Computed values

When monoclinic MnGeS4 in No. 12 is calculated with r2SCAN, the calculated band gap is 0.00 eV.
We ran r2SCAN on tetragonal Ti4CoNi8Al3 in No. 123 (8 GPa) and found that its atomic volume is 11.8 Å³ per atom.